Computed values

rVV10 run on SiS2 (P42/nmc) finished: density = 2.403 g/cm³, mean distance to the nearest neighbour = 2.175 Å, lattice constant a = 3.399 Å, lattice constant c = 11.03 Å, mean distance from the Si site to its 4 nearest neighbours = 2.175 Å [experiment: SiS2 (orthorhombic, Ibam): density = 2.04 g/cm³]
r2SCAN run on NbPtAl (P-62m), on the lattice of NbPtIn finished: theoretical band gap = 0.00 eV
HSE06 run on RbAsI4O12 (C2) finished: theoretical band gap = 4.42 eV
r2SCAN run on In3B2AsSb4 (Imm2) finished: reflectance at 589 nm = 38.41 %, refractive index at 589 nm = 3.774, extinction coefficient at 589 nm = 1.311, refractive index at 193 nm = 0.984, extinction coefficient at 193 nm = 2.336
PBEsol run on Ta2MoPd9 (P4/mmm), +3.6% biaxial strain in the (001) plane (remark: doubtful) finished: magnetic moment = 0.32 μB/atom
HSE06 run on Pd6AlSn (Amm2) finished: theoretical band gap = 0.00 eV
LDA run on NiCuAl2 (Cmme), on the lattice of IrCuAl2 finished: theoretical band gap = 0.00 eV
SevenNet-0 (machine-learned potential) run on MnNi5Ag6 (Immm) finished: formation energy = 0.21 eV/atom
QSGW run on rock-salt YN (Fm-3m), +0.75% uniaxial strain along [001] finished: theoretical band gap = 1.37 eV [experiment: unstrained YN (Fm-3m): band gap = 1.5 eV]
PBEsol run on PdCu4 (Immm) finished: formation energy = -0.05 eV/atom
SevenNet-0 (machine-learned potential) run on BaPb (P-1) finished: volume = 41.1 Å³/atom
HSE06@PBE run on orthorhombic Sr2Si (Pnma) finished: theoretical smallest direct gap = 0.865 eV
PBEsol run on MoWO6 (P4mm), -1.6% uniaxial strain along [110] finished: uniaxial stress, positive in tension = -7.517 GPa
HSE06 run on InAl3P4 (Amm2) finished: electron effective mass = 0.32 m_e
r2SCAN run on Cs4RhO4 (C2/m) finished: density = 5.228 g/cm³, mean distance to the nearest neighbour = 2.386 Å, lattice constant a = 10.38 Å, lattice constant b = 6.734 Å, lattice constant c = 6.684 Å, β of the conventional cell = 108.3 °
PET-OMat-S (machine-learned potential) run on Ag2MnGeSe4 (I-42m) finished: volume = 26.1 Å³/atom
r2SCAN run on KCuH3 (I4/mmm) finished: theoretical smallest direct gap = 0.615 eV
HSE06+BSE run on tetragonal CHN (I4mm) finished: binding energy of the lowest direct exciton = 4.711 eV, energy of the lowest bright exciton = 5.003 eV, refractive index at 589 nm with excitons = 1.597
PBEsol run on Cu3Co4Ni5 (Pmm2), at 5 GPa finished: magnetic moment = 0.77 μB/atom
PET-OMAD-S (machine-learned potential) run on SnPTe3 (Pm), Pm order with 67% unlike pairs finished: volume = 29.1 Å³/atom
PBEsol+D3(BJ) run on Hg2Zn3SSe4 (R3m) finished: volume = 23.4 Å³/atom
r2SCAN run on VMo2S4 (C2/m), +2.4% uniaxial strain along [001] finished: magnetic moment = 0.37 μB/atom
r2SCAN run on TiCu4 (I4/m), +4.5% biaxial strain in the (001) plane finished: volume = 12.5 Å³/atom
LDA run on VCu7 (Fm-3m) finished: magnetic moment = 0.33 μB/atom
PET-OMat-S (machine-learned potential) run on FeNiPt2 (P-1) finished: shear modulus (Hill average) = 92.23 GPa, Young's modulus (Hill average) = 233.8 GPa, Poisson's ratio (Hill average) = 0.267, longitudinal speed of sound in a polycrystal = 4.285 km/s, transverse speed of sound in a polycrystal = 2.415 km/s, elastic Debye temperature = 338.0 K
PBEsol run on In2Al3P5 (R3m), -2% biaxial strain in the (0001) plane finished: strain normal to the (0001) plane = 1.189 %
r2SCAN run on In4Pd6SnPb (C2/m) finished: density of states within about 0.4 eV of the Fermi level = 0.297 states/eV per atom
GFN1-xTB (tight binding) run on Pb4CdSe5 (Immm) finished: volume = 26.3 Å³/atom
DSH run on ZnGa2SnO6 (R3), +3% uniaxial strain along [11-20] finished: theoretical smallest direct gap = 4.651 eV
PET-OMat-S (machine-learned potential) run on PtAg3 (I4/mmm) (remark: without LO-TO splitting) finished: highest zone-center phonon = 172 cm-1
r2SCANh run on hexagonal close-packed Ar finished: theoretical smallest direct gap = 10.29 eV [experiment: Ar (solid, Fm-3m): band gap = 14.16 eV (4.2 K, exciton absorption series limit)]
PBEsol run on FeCo3Al2 (P4/mmm) finished: elastic constant C33 = 283.6 GPa, elastic constant C44 = 149.4 GPa, largest spin moment on one atom = 2.765 μB, magnetocrystalline anisotropy (positive for an easy axis) = 0.026 meV/atom, magnetocrystalline anisotropy per volume (positive for an easy axis) = 0.377 MJ/m³, orbital moment of the most magnetic element = 0.050 μB